Computed values

Calculations on gaseous PbH4 (name: lead tetrahydride) with ωB97M-V without VV10//ωB97X-D3(BJ) (remark: not checked against measurements) yield a mean static electronic polarizability ⟨α⟩ of 7.20 Å^3.